formula, space group, theory, remark, mean electron effective mass [electron masses]
ZnSc2SeS3, Cm, LDA, doubtful, 1.07
Al3GaS2Te4, "P1, No. 1", PBEsol, -, 0.34
RbKTl2Cl4, "P2/m, No. 10", PBEsol, -, 0.47
InAl3As2Sb2, R3m, r2SCAN, -, 0.11
Ga4GeAs2Se, "I-42m, No. 121", HSE06, -, 0.06
BeHgZn2S4, I-42m, r2SCAN, -, 0.23
NaLi2InP2, P-3m1, mBJ, -, 0.53
Al3Ga5P3As4Sb, "Pm, No. 6", PBEsol+D3, -, 0.08
BAl2P2As, "I-4m2, No. 119", PBEsol, -, 0.31
Ba3CaBe2N4, Amm2, r2SCAN, -, 1.11
CsSnTeS2, "P1, No. 1", r2SCAN, -, 0.83
BaAl2SiSe6, "P1, No. 1", PBEsol+D3, -, 0.42
NbPtIn, "F-43m, No. 216", HSE06, -, 0.18
KCa2TaO5, "Immm, No. 71", r2SCAN+D3(BJ)-ATM, -, 1.19
SrMg2H6, "P4/mmm, No. 123", optB86b-vdW, -, 0.48
Hg2Zn2STe3, Pm, HSE06, -, 0.06
KRbAl2S4, Pm, PBEsol, -, 0.37
In3Ga4P6As, "R3m, No. 160", LDA, -, 0.05
In2GaP2Sb, "Cm, No. 8", HSE06, -, 0.06
In2SeBr4, "I4/mmm, No. 139", HLE17, -, 1.00
Sr4GeTeI2, "P2/m, No. 10", r2SCAN-L, -, 0.38
ZnCd2HgSe4, "Pmm2, No. 25", GLLB-SC, -, 0.06
AgGeTaO5, "C2/c, No. 15", v2-sregTM, -, 0.45
aluminum niobate, "P2/c, No. 13", HISS, -, 1.26